Computed values

| Crystal | System | Theory | Height of its centre of mass above the sheet's mid-plane [Å] | Lateral distance of its centre of mass from the defect's centre [Å] | Acute angle between the molecule's axis and the sheet's normal [degrees] | Bader charge of the molecule [e] | Shortest distance from the molecule's N to the sheet's H [Å] | N-N bond length in the molecule [Å] |
|---|---|---|---|---|---|---|---|---|
| one N2 molecule on free-standing monolayer h-BN with a ten-atom hole (two fused rings) whose 8 rim atoms each carry one H | the relaxed defect's two sides differ, and one is called the upper, in its physisorption well on the way out below | r2SCAN+rVV10 | -2.21 | 0.35 | 41 | -0.01 | 2.69 | 1.098 |